NiPtGeSi [Pmn21]
functional: GGA-PBE
remark: without LO-TO splitting
highest-frequency Γ mode without LO–TO splitting: 431 cm^-1

RuRh [P-6m2], (11-20) surface, 4.0 Å film
functional: PET-MAD-S 1.6 (machine-learned potential)
γ<sub>surf</sub>: 2.91 J m⁻²

tetragonal CHfN<sub>2</sub>Zr<sub>2</sub> [I4mm, tetragonal]
functional: SevenNet-0 (machine-learned potential)
remark: without LO-TO splitting
highest-frequency Γ mode without LO–TO splitting: 573 cm^-1

trigonal Mo<sub>3</sub>S<sub>4</sub>Se<sub>4</sub>W [P3m1, trigonal], P substitutional on Se (P<sub>Se</sub>) (site 4 of 4), doped with 25% phosphorus
functional: HSE
remark: doubtful
M<sub>tot</sub> per cell: 0.138 Bohr magnetons
maximum site-projected spin moment: 0.086 Bohr magnetons

monoclinic CuO<sub>2</sub>Rb<sub>3</sub> [P2<sub>1</sub>/c, monoclinic]
functional: GGA-PBE
remark: doubtful: it includes the strain energy of another functional's geometry
E<sub>f</sub>: -0.99 eV atom⁻¹

ZrTe2 [P-3m1]
functional: LDA
cell volume per atom: 28.5 Å³ per atom

antifluorite Na<sub>2</sub>Se (110), 4.8 Å thin film
functional: HSE06@PBE
calculated band gap: 2.90 eV

monoclinic ordered MoSe<sub>0.5</sub>S<sub>1.5</sub> [Cm, monoclinic], free-standing 2D crystal, 2 layers thick
functional: PBE+D3(BJ)
remark: doubtful
IP: 5.30 eV

rhombohedral Li<sub>2</sub>NbO<sub>6</sub>Ta (11-20) [R-3, rhombohedral], 7.7 Å thin film
functional: GGA-PBEsol
IP: 6.96 eV

tetragonal Co<sub>6</sub>NbTi [P4/mmm, tetragonal], Ta substitutional on Nb (Ta<sub>Nb</sub>), sublattice concentration 1/4
functional: PET-OMat-S (machine-learned potential)
substitutional energy: -0.36 eV

cubic ordered Ga<sub>0.25</sub>In<sub>0.75</sub>N [P-43m, cubic]
functional: GGA-PBE
a: 4.922 Å

tetragonal Al<sub>5</sub>TaTi<sub>2</sub> [P4/mmm, tetragonal], neutral Al-on-Ta antisite (Al<sub>Ta</sub>), 32-atom simulation cell
functional: GGA-PBE
DOS within ~0.4 eV of E<sub>F</sub>: 0.523 states/eV per atom

HfTi3Si8 [Amm2], neutral Si vacancy (next to 2 Hf, 4 Si and 2 Ti), 36-atom cell, from the pure elements
functional: r²SCAN
E<sub>form</sub>: 1.27 eV

monoclinic Al<sub>2</sub>In<sub>4</sub>P<sub>3</sub>Sb<sub>3</sub> [Cm, monoclinic]
functional: r²SCAN
calculated maximum gap around the Fermi energy: 0.325 eV
calculated energy gap between occupied and unoccupied states: 0.325 eV

rhombohedral BrCsF<sub>6</sub> (11-20) [R-3, rhombohedral], 11.9 Å thin film
functional: PBE+D3
EA: 4.35 eV

trigonal Al<sub>2</sub>N<sub>3</sub>Y [P-3m1, trigonal], neutral Y vacancy (V<sub>Y</sub>), 24-atom simulation cell
functional: GGA-PBEsol
remark: doubtful: the moment doesn't fit the electron count, so bands are partly filled on this k-mesh
M<sub>tot</sub> per cell: 2.395 Bohr magnetons
maximum site-projected spin moment: 0.175 Bohr magnetons

face-centered cubic Tc (001), 3.9 Å thin film
functional: GGA-PBE
work function φ: 4.22 eV
measured: Tc (P63/mmc): work function 4.88 eV (polycrystal)

MgSnAs2 [R3m], neutral As vacancy (next to 3 Mg and 1 Sn), 28-atom cell, from the pure elements
functional: PET-MAD-S 1.6 (machine-learned potential)
E<sub>form</sub>: 1.17 eV

monoclinic Ag<sub>3</sub>O<sub>4</sub> [P2<sub>1</sub>/c, monoclinic]
functional: GGA-PBEsol
remark: doubtful
DOS within ~0.4 eV of E<sub>F</sub>: 0.410 states/eV per atom

PbMgO2 [P4/nmm]
functional: HSE
calculated smallest direct gap: 2.877 eV

tetragonal HgNi<sub>2</sub>Si (110) [P4/mmm, tetragonal], 12.1 Å thin film
functional: GGA-PBE
γ<sub>surf</sub>: 0.89 J m⁻²

monoclinic ordered SnS<sub>0.5</sub>Se<sub>1.5</sub> [Pm, monoclinic], free-standing 2D crystal, 2 layers thick
functional: PBE+D3(BJ)
mean NN distance: 2.665 Å
separation of the outermost nuclei along the surface normal: 9.203 Å
mean layer spacing: 5.980 Å

rhombohedral Bi<sub>2</sub>Te<sub>3</sub> [R-3m, rhombohedral], free-standing 2D crystal, 2 layers thick
functional: PBEsol+D3
energy of cleavage: 0.53 J m⁻²

monoclinic Co<sub>6</sub>GeNi<sub>2</sub>Si<sub>3</sub> [Pm, monoclinic]
functional: GGA-PBEsol
cell volume per atom: 10.6 Å³ per atom